Calculated properties

Compound	System	Theory	Remark	Force pulling the departing fragment back (at 16.26 fs) [eV/Å]	Force pulling the departing fragment back (at 33.76 fs) [eV/Å]	Force pulling the departing fragment back (at 57.76 fs) [eV/Å]	Force pulling the departing fragment back (at 88.69 fs) [eV/Å]	Force pulling the departing fragment back (at 136.01 fs) [eV/Å]	Force pulling the departing fragment back (at 178.01 fs) [eV/Å]
m-HfO2(001), bare and reconstructed, then with O replaced by 2 Cl at 2.8 per nm²	recoil ejection of HfCl from the surface, HfCl given 12.06 eV along the outward surface normal as one unit, bound by 3 Hf-O and 1 Hf-Cl bonds, Hf 2.27 Å beneath the top atom, 1.06 nm² cell, T = 0 K, one MD run, leaving fragment counted as the kicked atoms and any ligands that stayed on them, without those that detached	r2SCAN molecular dynamics	may be off, as the trajectory didn't conserve energy well	5.47	7.19	5.41	3.53	-1.48	2.39